First-principles data

DFT-r2SCAN predicts that the Al vacancy on Al/Y-terminated D019 Al3Y(10-10) (ideal cut, lowest-energy termination) (remark: not checked against measurements; a lower path may exist) has a magnitude of the saddle's imaginary frequency (across [001]) of 4.6 THz.

DFT-r2SCAN gives the Al vacancy on the Al/Cu-terminated (001) surface of C2/m CuAl (ideal cut, lowest-energy termination, cell with β = 125°) (remark: not checked against measurements; its lowest form is Cu vacancy plus Cu on Al's site; a lower path may exist) a magnitude of the saddle's imaginary frequency (across [0-10]) of 1.7 THz.

DFT-r2SCAN predicts that the Zr-site vacancy at the Si/Zr-terminated (001) facet of ZrSi2 (C49) (ideal cut) (remark: not checked against measurements; its lowest form is Si vacancy plus Si on Zr's site; a lower path may exist; a lower form of the defect may exist; may not be converged with the cell's size; this ideal face wouldn't be stable in equilibrium) has a magnitude of the saddle's imaginary frequency (along [100]) of 2.7 THz.